First-principles data

PtAgW2 [No. 25] by GGA-PBEsol → mass density 18.08 g/cm3, ⟨d_NN⟩ 2.726 angstrom, lattice parameter along the a axis 2.726 angstrom, b 4.520 angstrom, unit-cell edge length c 5.000 angstrom, ⟨d_NN⟩ (Ag site, 12-fold coordination) 2.798 angstrom
In4As3N [No. 215] by GGA-PBEsol → mass density 5.918 g/cm3, ⟨d_NN⟩ 2.386 angstrom, lattice parameter along the a axis 5.808 angstrom, average distance from As to its 4 nearest neighbors 2.616 angstrom, average distance from N to its 4 nearest neighbors 2.248 angstrom
antifluorite diberyllium carbide, ε_biax = -3% in the (001) plane by GGA-PBEsol → mass density 2.632 g/cm3, ⟨d_NN⟩ 1.833 angstrom, distance from beryllium to the closest atom in its first coordination shell 1.833 angstrom, d_max from Be to its first coordination shell 1.833 angstrom, out-of-plane strain normal to (001) 0.242 %; vs measured: unstrained Be2C (Fm-3m): density 2.4 g/cm³